Simulation summary

| Formula | Space group | Theory | Remark | Result |
|---|---|---|---|---|
| BY4 | Cmcm | DFT (r2SCAN) | the magnetic order is undecided | largest local moment 0.41 μB; volume magnetization μ0M 0.00 T; spin polarization ratio at the Fermi energy (absolute value) 0.00 %; ferromagnetic stabilization energy relative to the lowest competing magnetic order 0.0 meV per magnetic atom |
| Co2Mo3Nb5Sc6Zr12 | P-6m2 | a learned potential, on a structure that the potential relaxed and DFT didn't | - | V_MLIP (MLIP-relaxed geometry, not DFT-relaxed) 20.51 A^3/atom; E_f (MLIP energy and geometry, not DFT-relaxed) -0.049 eV atom⁻¹; MLIP energy above competing phases (MLIP-relaxed structure, no DFT relaxation) 48 meV/atom |